| compound | case | theory | remark | quadrupole coupling C_Q of ¹⁷O [MHz] | field-gradient asymmetry η |
|---|---|---|---|---|---|
| amorphous GaZnO_x (Ga/Zn = 2/1) | O atom (neighbours Ga at 1.79 Å (which has 4 O), Ga at 1.95 Å (4 O), Zn at 1.99 Å (4 O); 2.53 Å from the defect) at an O vacancy holding one H (charge -1; as H on metal; the missing O was bonded to 3 Ga; nearest metals Ga at 1.5 Å, Ga at 2.0 Å, Zn at 2.7 Å, Ga at 2.8 Å and Zn at 3.4 Å) | LAK on r2SCAN geometries | such values missed their lab check; a learned potential made the glass; metals trap two of the electrons | 5.56 | 0.50 |